Computed values

1. MnSe (F-43m, no. 216), collinear AFM, moments changing sign from one (001) plane to the next: DFT-PBE (remark: doubtful: it includes the strain energy of another functional's geometry) energy relative to the ferromagnetic start -298.3 meV per Mn atom
2. InMnO3 (P63/mmc), spins alternating (0001) planes: DFT-PBE (remark: doubtful: it includes the strain energy of another functional's geometry) energy relative to the ferromagnetic start 4.22 meV per Mn atom
3. Sr2Mn2O5 (Pbam, no. 55), collinear AFM, moments changing sign from one (100) plane to the next: DFT-r2SCAN (remark: doubtful: it includes the strain energy of another functional's geometry) energy relative to the ferromagnetic start 27.18 meV per Mn atom
4. half-Heusler MnPdSb (F-43m), spins alternating (111) planes: SCAN (remark: doubtful: it includes the strain energy of another functional's geometry) energy relative to the ferromagnetic start 148.2 meV per Mn atom
5. MnZnO2 (P3m1), spins alternating (0001) planes: PBE+U (remark: doubtful: it includes the strain energy of another functional's geometry) energy relative to the ferromagnetic start 4.93 meV per Mn atom
6. CaMnO3 (Pnma, no. 62), spin-unpolarized: DFT-r2SCAN energy relative to the ferromagnetic start 1903 meV per Mn atom
7. paraelectric hexagonal YMnO3, spin-unpolarized: DFT (LDA) (remark: doubtful: it includes the strain energy of another functional's geometry) energy relative to the ferromagnetic start 1317 meV per Mn atom
8. MnSe2 (Pa-3, no. 205), spin-unpolarized: SCAN energy relative to the ferromagnetic start 1138 meV per Mn atom
9. MgMn6Sn6 (P6/mmm, no. 191), spin-unpolarized: DFT-PBEsol (remark: doubtful: it includes the strain energy of another functional's geometry) energy relative to the ferromagnetic start 418.9 meV per Mn atom
10. MnO2 (I4/m), spins alternating (001) planes: PBE+U (remark: doubtful: it includes the strain energy of another functional's geometry) energy relative to the ferromagnetic start 21.64 meV per Mn atom
11. Cd3MnAs2I2 (P3m1, no. 156), spin-unpolarized: DFT-r2SCAN (remark: doubtful: it includes the strain energy of another functional's geometry) energy relative to the ferromagnetic start 3414 meV per Mn atom
12. alpha-MnSO4, spin-unpolarized: PBE+U (remark: doubtful: it includes the strain energy of another functional's geometry) energy relative to the ferromagnetic start 4666 meV per Mn atom
13. Mn3AlC (Pm-3m, no. 221), spin-unpolarized: DFT-PBE (remark: doubtful: it includes the strain energy of another functional's geometry) energy relative to the ferromagnetic start 202.3 meV per Mn atom
14. BaMnO3 (P63mc, no. 186), spin-unpolarized: DFT-PBEsol energy relative to the ferromagnetic start 474.4 meV per Mn atom
15. antiperovskite Mn3GaC, spin-unpolarized: AM05 (remark: doubtful: it includes the strain energy of another functional's geometry) energy relative to the ferromagnetic start 117.6 meV per Mn atom
16. MnPd2Sb (P4/mmm, no. 123), spin-unpolarized: rSCAN energy relative to the ferromagnetic start 2269 meV per Mn atom